Calculated properties

Co2ZnGe2 in Pmma
functional: r2SCAN
resistivity times mean free path along worst axis: 27.4 ×10⁻¹⁶ Ω m²

Mg₅ZnCl₁₂ in C2/m
functional: r2SCAN+rVV10
hole mass (normal to the ab plane): 1.7 m_e
hole mass (along a): 8.1 m_e
hole mass (along b): 9.5 m_e

BaSrAu₂As₂ in P3̄m1
functional: HSE06
theoretical band gap with spin-orbit coupling: 0.00 eV

MgIn₆Ga in P4/mmm
functional: r2SCAN
elastic constant (C11): 57.9 GPa
elastic constant (C12): 36.1 GPa
elastic constant (C13): 41.4 GPa
elastic constant (C33): 50.9 GPa
elastic constant (C44): 8.0 GPa
elastic constant (C66): 10.7 GPa